Simulation summary

r2SCAN meta-GGA run on ordered AlSb0.5P0.5 [I-42d, No. 122] finished: bulk modulus = 71 GPa
r²SCAN+rVV10 run on W3SbSe5 [Cm, No. 8] finished: bulk modulus = 58 GPa
r²SCAN+rVV10 run on Rh3Pt3Sn2Bi4 [C2/m, No. 12] finished: bulk modulus = 135 GPa
r2SCAN meta-GGA run on InSnBr3 [Pnma, No. 62] finished: bulk modulus = 19 GPa
r²SCAN+rVV10 run on Gd2YHO3ClF [P-3m1] finished: bulk modulus = 60 GPa
r2SCAN meta-GGA run on Ba2Sr3O(O2)4 [C2, No. 5] finished: bulk modulus = 74 GPa
r2SCAN meta-GGA run on Na6MgCd8Al8P16 [P1, No. 1] finished: bulk modulus = 51 GPa
r²SCAN+U run on Mg2Ni2Ta2O9 [P-3c1, No. 165] finished: bulk modulus = 175 GPa
r²SCAN+rVV10 run on ThMo6Se6S2 [R-3, No. 148] finished: bulk modulus = 100 GPa
r²SCAN+rVV10 run on LuCdAsSe [Pnma, No. 62] finished: bulk modulus = 52 GPa
r2SCAN meta-GGA run on In2GaN3 [Cmc21, No. 36] finished: bulk modulus = 157 GPa
r²SCAN+rVV10 run on GaAl3Sb4 [P-43m] finished: bulk modulus = 57 GPa
r2SCAN meta-GGA run on RuSeS [P213, No. 198] finished: bulk modulus = 164 GPa
r2SCAN meta-GGA run on ordered V2W0.5Mo1.5O11 [P1, No. 1] finished: bulk modulus = 44 GPa
r2SCAN meta-GGA run on Ag2TaNiSe4 [P-42m, No. 111] finished: bulk modulus = 26 GPa
r2SCAN meta-GGA run on CoPt2 [R-3m] finished: bulk modulus = 231 GPa